Computed values

OFR2 run on triclinic Zr2WTiTe8 in P-1, tantalum on the zirconium site (Ta_{Zr}), 1 out of 6 finished: mean density of states in a window of roughly ±0.4 eV centred on E_F = 0.508 states/eV per atom
PBEsol run on tetragonal SrPt2GaGe in P4/nmm, (1 0 0) facet, 8.6 Å thick film finished: E_vac − E_F = 3.68 eV
HISS run on hexagonal CoIn in P6/mmm finished: mean density of states in a window of roughly ±0.2 eV centred on E_F = 0.217 states/eV per atom, spin polarization P close to the Fermi level = -3.29 %, maximum site-projected spin moment = 1.878 μB
PBEsol run on Pt7Sn in Fm-3m, Pd substituting for Pt (next to 12 Pt), 1 in 28 finished: energy of substitution = -0.08 eV
OFR2 run on V2Ru3Fe3 in R3m, Os substituting for Fe (next to 1 Fe, 7 Ru and 6 V), 1 in 12 finished: mean density of states in a window of roughly ±0.4 eV centred on E_F = 0.813 states/eV per atom, spin polarization P close to the Fermi level = -1.82 %, cell spin magnetic moment = 30.67 μB, maximum site-projected spin moment = 2.887 μB
MS-PBEl run on LaY3In2, (110) film, about 9 Å thick ({10-10} on the underlying hexagonal axes) finished: mean density of states in a window of roughly ±0.2 eV centred on E_F = 0.898 states/eV per atom
vdW-DF-cx run on monoclinic RhNbO4 in P2/c (remark: doubtful: it includes the strain energy of another functional's geometry) finished: formation energy per atom = -1.99 eV atom⁻¹
rev-vdW-DF2 run on orthorhombic Mo2WPt6Cu2Ni in Amm2 (remark: doubtful: it includes the strain energy of another functional's geometry) finished: mixing enthalpy with respect to Cmmm Mo2WPt6Cu3 and Cmmm Mo2WPt6Ni3 = 7.350 meV per atom
HSEsol run on Mg3ZrIr4 in P4/mmm finished: mean density of states in a window of roughly ±0.4 eV centred on E_F = 0.277 states/eV per atom
r2SCAN+rVV10+SOC run on monoclinic BaPt2Sb2 in C2/m, (1 1 0) facet, 4.8 Å thick film finished: calculated VBM–CBM gap = 0.00 eV; vs measured: bulk BaPt2Sb2 (monoclinic variant of CaBe2Ge2 type, C2/m): band gap = 0 eV (a metal, no gap)
PBEsol run on cubic Cs2TaBr6 in Fm-3m finished: bulk modulus K = 12 GPa
HSE06 run on orthorhombic Ir2Ni5Ga in Fmmm, (1 1 0) facet, 4.2 Å thick film finished: calculated VBM–CBM gap = 0.00 eV